La2Sb in I4/mmm, neutral La vacancy (8-fold site), 30-atom cell; DFT (PBEsol); average outward movement of the atoms coordinating the defect site -0.199 Å; maximum host-atom displacement 0.613 Å